{"compound": "FeB-type MnB", "system": "+2% biaxial strain in the (100) plane, other dimensions held", "method": "r2SCAN+rVV10", "density of states within about 0.2 eV of the Fermi energy [states/eV per atom]": 0.229, "spin polarization near the Fermi level [%]": -24.28, "largest atomic spin magnetic moment [μB]": 2.277}
{"compound": "NbVFe", "space_group": "Imma, #74", "method": "MS0", "density of states within about 0.2 eV of the Fermi energy [states/eV per atom]": 0.928}
{"compound": "1T-NbSe2", "space_group": "P-3m1", "system": "at 2 GPa", "method": "BEEF-vdW", "density of states within about 0.2 eV of the Fermi energy [states/eV per atom]": 0.594, "mean Fermi velocity ⟨vF⟩ [10⁵ m/s]": 4.681}
{"compound": "YAuIn5", "space_group": "P4/mmm", "method": "r2SCAN", "density of states within about 0.2 eV of the Fermi energy [states/eV per atom]": 0.392}
{"compound": "BaCu", "space_group": "Cmcm, #63", "method": "N12", "density of states within about 0.2 eV of the Fermi energy [states/eV per atom]": 0.720, "mean Fermi velocity ⟨vF⟩ [10⁵ m/s]": 4.143}
{"compound": "Li3Ag", "space_group": "Cmmm, #65", "method": "PBEsol", "density of states within about 0.2 eV of the Fermi energy [states/eV per atom]": 0.388, "mean Fermi velocity ⟨vF⟩ [10⁵ m/s]": 7.316, "direction-averaged ωp [eV]": 6.702, "directionally averaged resistivity–mean free path product [10⁻¹⁶ Ω m²]": 9.682}
{"compound": "AlB2-type YSi2", "system": "+1.6% uniaxial strain along [0001]", "method": "optB88-vdW", "density of states within about 0.2 eV of the Fermi energy [states/eV per atom]": 0.590, "mean Fermi velocity ⟨vF⟩ [10⁵ m/s]": 6.943, "uniaxial stress σ (positive in tension) [GPa]": 1.704}
{"compound": "Mn2Ga2Ge", "space_group": "P-3m1", "method": "AM05", "density of states within about 0.2 eV of the Fermi energy [states/eV per atom]": 0.631, "spin polarization near the Fermi level [%]": 30.53, "largest atomic spin magnetic moment [μB]": 1.900}
{"compound": "Ga4Si", "space_group": "I4/m", "method": "LDA", "density of states within about 0.2 eV of the Fermi energy [states/eV per atom]": 0.385}
{"compound": "Mg3Cu3Ge", "space_group": "R-3m, #166", "method": "mBEEF", "density of states within about 0.2 eV of the Fermi energy [states/eV per atom]": 0.321}
{"compound": "Ag2Pd3Zn", "space_group": "P4/mmm, #123", "method": "r2SCAN+rVV10", "density of states within about 0.2 eV of the Fermi energy [states/eV per atom]": 0.288}
{"compound": "RbRaF6", "space_group": "Pm-3", "system": "-2% uniaxial strain along [001]", "method": "mBEEF", "density of states within about 0.2 eV of the Fermi energy [states/eV per atom]": 1.361}
{"compound": "PtAg3", "space_group": "Pm-3m, #221", "system": "+1% uniaxial strain along [111]", "method": "PBEsol", "density of states within about 0.2 eV of the Fermi energy [states/eV per atom]": 0.334, "mean Fermi velocity ⟨vF⟩ [10⁵ m/s]": 8.476, "strain-induced change in total energy [meV/atom]": 0.699, "uniaxial stress σ (positive in tension) [GPa]": 1.534}
{"compound": "LaScGa4", "space_group": "P6/mmm, #191", "method": "LDA", "density of states within about 0.2 eV of the Fermi energy [states/eV per atom]": 0.534}
{"compound": "HfCuSi2", "space_group": "P4/nmm, #129", "system": "+1.2% biaxial strain in the (001) plane", "method": "WC", "density of states within about 0.2 eV of the Fermi energy [states/eV per atom]": 0.411}
{"compound": "Sb3Al2P3As2", "space_group": "Imm2, #44", "method": "HSE06", "density of states within about 0.2 eV of the Fermi energy [states/eV per atom]": 0.216}
{"compound": "NiCu3In2", "space_group": "P-3m1, #164", "system": "+1.2% biaxial strain in the (10-10) plane", "method": "HSE06", "density of states within about 0.2 eV of the Fermi energy [states/eV per atom]": 0.257, "strain-induced change in total energy [meV/atom]": 1.321, "average of the two in-plane principal stresses (tension taken as positive) [GPa]": 1.087}
{"compound": "TaPtGe", "space_group": "P2_1/m, #11", "method": "r2SCAN", "density of states within about 0.2 eV of the Fermi energy [states/eV per atom]": 0.345, "G_VRH [GPa]": 74.07, "polycrystalline Young's modulus (Hill) [GPa]": 197.1, "Poisson's ratio (Hill)": 0.330, "polycrystalline longitudinal sound velocity [km/s]": 4.366, "polycrystalline transverse sound velocity [km/s]": 2.198}
{"compound": "TaCuAg", "space_group": "P4/nmm, #129", "method": "HSE06", "density of states within about 0.2 eV of the Fermi energy [states/eV per atom]": 0.387}
{"compound": "BaMgAlSn2", "space_group": "I-4m2, #119", "system": "+0.75% shear strain between [001] and [100]", "method": "TPSS", "density of states within about 0.2 eV of the Fermi energy [states/eV per atom]": 0.397}
{"compound": "ordered Ta2.5Nb0.5C2", "space_group": "P4/m, #83", "system": "at 6 GPa", "method": "r2SCAN+SOC", "density of states within about 0.2 eV of the Fermi energy [states/eV per atom]": 0.378}
{"compound": "Sc3Ag2", "space_group": "P-3m1, #164", "method": "PBEsol", "density of states within about 0.2 eV of the Fermi energy [states/eV per atom]": 1.293, "G_VRH [GPa]": 27.57, "polycrystalline Young's modulus (Hill) [GPa]": 73.64, "C11 [GPa]": 106.0, "C12 [GPa]": 61.78, "C13 [GPa]": 52.23}
{"compound": "Nb4WC2N3", "space_group": "P-6m2, #187", "method": "PBEsol", "density of states within about 0.2 eV of the Fermi energy [states/eV per atom]": 0.346, "G_VRH [GPa]": 210.2, "polycrystalline Young's modulus (Hill) [GPa]": 522.6, "C11 [GPa]": 577.0, "C12 [GPa]": 245.5, "C13 [GPa]": 145.7}
{"compound": "L12 TaRh3", "space_group": "Pm-3m, #221", "system": "-3.6% uniaxial strain along [110], other dimensions held", "method": "mTASK", "density of states within about 0.2 eV of the Fermi energy [states/eV per atom]": 0.428, "mean Fermi velocity ⟨vF⟩ [10⁵ m/s]": 6.298}